DFT results

According to r2SCAN meta-GGA, silicon atom replacing aluminum at the Σ3 [1-10](112) symmetric tilt grain boundary in NiAl of CsCl type (substituting for Al 1.3 Å from the boundary plane, one solute atom per 0.80 nm²) (remark: not checked against measurements) has an impurity segregation energy with respect to a substitutional lattice site in bulk NiAl (negative if bound) of -0.09 eV.